DFT results

| crystal | case | theory | remark | in-plane epitaxial strain applied through basal lattice constant a (positive for tension) [%] | in-plane lattice-mismatch strain via c (negative if compressive) [%] |
|---|---|---|---|---|---|
| rutile TiO2 with 2 Ti replaced by Sc and 1 oxygen vacancy in a supercell of 8 formula units | film orientation: (101), in-plane lattice: clamped to RuO2, space group: P1, configuration: lowest in energy found | r2SCAN+rVV10 | not checked against measurements; the film keeps a shear from its dopants' order | -3.69 | 1.68 |
| rutile TiO2 with 2 Ti replaced by Ga and 1 oxygen vacancy in a supercell of 8 formula units | film orientation: (110), in-plane lattice: clamped to MoO2, space group: P1, configuration: lowest in energy found | PBEsol | not checked against measurements; for one orientation of the dopants; the film keeps a shear from its dopants' order | 5.48 | -6.56 |